## IrFe₂ [C2/m], (110) facet, film 5.3 angstroms in thickness
HSE06 results
electron work function: 4.35 eV

## Al₃CuCo₂ [P4/mmm], (101) facet, film 5.4 angstroms in thickness
r2SCAN results
remark: doubtful: the cells may be in different spin or electronic states, so their differences needn't come from the stated change
electron work function: 4.16 eV

## SnNiCuAg [Ama2], (010) facet, film 13.4 angstroms in thickness
HSEsol results
electron work function: 4.50 eV

## Al₂Zn₂Ca [P4/nmm], (110) facet, film 6.2 angstroms in thickness
r2SCAN results
electron work function: 3.76 eV

## Zr₂O, (010)-oriented film, thickness t ≈ 8 Å
HSE06 results
electron work function: 3.76 eV

## ScSi [Pnma], (001) surface, 5.3 Å film
WC results
electron work function: 3.71 eV

## Ru₆Nb₂B [Fm3̄m], (111) facet, film 13.6 angstroms in thickness
PBEsol results
electron work function: 5.14 eV

## SnNiHf₄ [P4/mcc], (101) facet, film 4.2 angstroms in thickness
r2SCAN results
electron work function: 4.04 eV

## AgAuLa₂Mg₄ [Amm2], (110) facet, film 4.0 angstroms in thickness
WC results
electron work function: 1.89 eV

## Al₂FeMn, (110)-oriented film, approx. thickness 8 Å, Ru instead of the outermost Fe
BEEF-vdW results
electron work function: 4.74 eV

## ZrHfCSi [P4/mmm], (110) facet, film 12.5 angstroms in thickness
HSE06 results
remark: doubtful
electron work function: 4.70 eV

## LaRuNiAs2 [P4/nmm], (100) surface, 4.2 Å film
BEEF-vdW results
electron work function: 4.23 eV